Within rSCAN, LaZn (Pm-3m, #221) is found to have a DOS near EF (about ±0.2 eV) of 0.998 states/eV per atom, a ⟨vF⟩ of 4.194 10⁵ m/s, a shear modulus (VRH average) of 27.09 GPa, a Young's modulus E in the Hill approximation of 68.59 GPa, an elastic modulus C11 of 71.83 GPa and an elastic modulus C12 of 37.30 GPa.

Within vdW-DF-C09, NaLaFeTaO6 (F-43m, #216) is found to have a DOS near EF (about ±0.2 eV) of 0.294 states/eV per atom, a spin polarization around the Fermi energy of 7.64 % and a maximum spin magnetic moment on a single atom of 3.717 μB.

Within DFT (PBE), ordered Cu3P0.5As0.5 (P4/mmm, #123) is found to have a DOS near EF (about ±0.2 eV) of 0.307 states/eV per atom.

Within DFT (PBEsol), full-Heusler MnRu2Si (remark: not the ground state) is found to have a DOS near EF (about ±0.2 eV) of 0.577 states/eV per atom, a ⟨vF⟩ of 3.017 10⁵ m/s, a spin polarization around the Fermi energy of 94.50 % and a maximum spin magnetic moment on a single atom of 2.848 μB.